First-principles data

Compound & Symmetry & Case & Functional & Result \\
\hline
GaNb$_{6}$Ti & Amm2 & Al$_\text{Ga}$ center, site fraction 1/4 & HSE03 & density of states within about 0.4 eV of the Fermi level 0.912 states/eV per atom \\
Sc8As3PSe4 & R-3m & Cl substituting for Se (site 1 of 2), 1 in 8 & r2SCAN & density of states within about 0.4 eV of the Fermi level 0.424 states/eV per atom \\
AuAl & P4/nmm & - & r²SCAN+SOC & density of states within about 0.4 eV of the Fermi level 0.254 states/eV per atom \\
Mo$_{3}$TaS$_{4}$Te$_{4}$ & Pm & Mo$_\text{Te}$[0] center (site 2 of 4), 24 atoms per supercell & rVV10 & density of states within about 0.4 eV of the Fermi level 0.224 states/eV per atom \\
SnGaHf$_{4}$N$_{2}$ & P$\bar{6}$m2 & Nb$_\text{Hf}$ center (site 2 of 2), site fraction 1/16 & r²SCAN+SOC & density of states within about 0.4 eV of the Fermi level 0.356 states/eV per atom \\
Zn$_{4}$Y$_{3}$Sr & P4/mmm & La$_\text{Sr}$ center, site fraction 1/4 & WC & density of states within about 0.4 eV of the Fermi level 0.849 states/eV per atom \\
famatinite Cu$_{3}$SbS$_{4}$ & - & P$_\text{Sb}$ center, site fraction 1/4 & SCAN+rVV10 & density of states within about 0.4 eV of the Fermi level 0.204 states/eV per atom \\
Ag2SnSiTe4 & Fmm2 & Al substituting for Sn, 1 in 4 & PBEsol & density of states within about 0.4 eV of the Fermi level 0.215 states/eV per atom \\
Zr2Ta2MoC5 & Cm & Nb substituting for Ta (site 1 of 2), 1 in 6 & PBEsol & density of states within about 0.4 eV of the Fermi level 0.304 states/eV per atom \\
Bi$_{2}$FeO$_{6}$ & P4$_{2}$/mnm & - & r2SCAN & density of states within about 0.4 eV of the Fermi level 0.196 states/eV per atom; spin polarisation near the Fermi level -56.84 %; largest spin moment on one atom 3.911 μB \\
HfTi2TaN4 & Pmm2 & neutral Ti-on-Ta antisite, 32-atom cell & mBEEF & density of states within about 0.4 eV of the Fermi level 0.392 states/eV per atom \\
AlCuPt$_{2}$ & P4/mmm & Ag$_\text{Al}$ center, site fraction 1/8 & r2SCAN & density of states within about 0.4 eV of the Fermi level 0.253 states/eV per atom \\
Co$_{5}$IrRu$_{4}$ & P3m1 & Cu$_\text{Co}$ center (site 1 of 5), 5% Cu-doped & r2SCAN & density of states within about 0.4 eV of the Fermi level 0.892 states/eV per atom; spin polarisation near the Fermi level -31.13 %; net spin moment of the cell 33.5 μB; largest spin moment on one atom 1.886 μB \\
Pt3Cu2 & P4/m & neutral Cu vacancy, 30-atom cell & r²SCAN+SOC & density of states within about 0.4 eV of the Fermi level 0.906 states/eV per atom \\
Cr$_{4}$GeSe$_{8}$ & R$\bar{3}$m & Pb$_\text{Cr}$ center (site 2 of 2), site fraction 1/8 & r²SCAN+rVV10 & density of states within about 0.4 eV of the Fermi level 0.458 states/eV per atom; spin polarisation near the Fermi level 49.72 %; net spin moment of the cell 18.22 μB; largest spin moment on one atom 3.155 μB \\
Hf2Ge & I4/mcm & Pd substituting for Ge, 25% Pd & HSEsol & density of states within about 0.4 eV of the Fermi level 0.506 states/eV per atom \\
ZnPd$_{7}$Sb$_{2}$As$_{2}$ & C2/m & In$_\text{Zn}$ center, site fraction 1/4 & BEEF-vdW & density of states within about 0.4 eV of the Fermi level 0.425 states/eV per atom \\
FeSi$_{2}$ & P4/mmm & Cr$_\text{Fe}$ center, site fraction 1/8 & LDA & density of states within about 0.4 eV of the Fermi level 0.363 states/eV per atom \\
Ge$_{9}$Si$_{2}$C & P3m1 & V$_\text{Ge}$[0] center (site 2 of 9), 48 atoms per supercell & HISS & density of states within about 0.4 eV of the Fermi level 0.112 states/eV per atom \\
Mn$_{3}$N$_{2}$ & I4/mmm & Ag$_\text{Mn}$ center (5-fold site), site fraction 1/24 & PBEsol & density of states within about 0.4 eV of the Fermi level 0.626 states/eV per atom; spin polarisation near the Fermi level 9.58 %; net spin moment of the cell 1.814 μB; largest spin moment on one atom 2.690 μB \\
paramontroseite VO$_{2}$ & - & P$_\text{V}$ center, site fraction 1/8 & r2SCAN & density of states within about 0.4 eV of the Fermi level 0.344 states/eV per atom; spin polarisation near the Fermi level 99.95 %; net spin moment of the cell 8 μB; largest spin moment on one atom 1.048 μB \\
Nb$_{4}$Ba$_{5}$LiO$_{15}$ & R$\bar{3}$m & - & PBEsol & density of states within about 0.4 eV of the Fermi level 0.144 states/eV per atom \\
ordered Sn$_{0.5}$Si$_{2.5}$Ge$_{2}$C & P1 & - & r2SCAN & density of states within about 0.4 eV of the Fermi level 0.166 states/eV per atom \\
Cu$_{4}$Co$_{3}$ & R$\bar{3}$m & - & r2SCAN & density of states within about 0.4 eV of the Fermi level 0.561 states/eV per atom; spin polarisation near the Fermi level -51.01 %; largest spin moment on one atom 1.943 μB \\